[RPBE ΔSCF on r²SCAN+rVV10 geometries] clean Mo(110) surface, surface Mo atom (bonded to 10 Mo, and to Cl of the adsorbate; 0.1 Å above the adsorbate-free surface's top heavy atom) beside intact adsorbed HCl, adsorbate coverage of 0.89 per nm² (remark: at best metastable, as a reacted form is lower): binding energy E_b of the molybdenum 3d5/2 level with respect to the Fermi energy after calibration to one experimental line = 227.75 eV, Mo 3d5/2 CLS relative to the substrate component = -0.15 eV